DFT results

Within WC, LuNi2Sn (Fm-3m) (on the lattice of LiNi2Sn) is found to have a density of states within about 0.2 eV of the Fermi level of 0.568 states/eV per atom, a mean Fermi velocity of 3.884 10⁵ m/s and a largest spin moment on one atom of 0.000 μB.

ω-Ti (at a pressure of 3 GPa) was studied in LDA, where its mean Fermi velocity equals 2.531 10⁵ m/s.

Within r2SCAN, MoAg (#51) is found to have an energy of formation of 0.54 eV/atom.

PdPtGe (#119) was studied in r2SCAN, where its density of states within about 0.2 eV of the Fermi level equals 0.272 states/eV per atom, its mean Fermi velocity equals 10.01 10⁵ m/s, its shear modulus (Hill average) equals 43.42 GPa, its Young's modulus (Hill average) equals 120.3 GPa, its elastic constant C11 equals 219.7 GPa and its elastic constant C12 equals 169.3 GPa.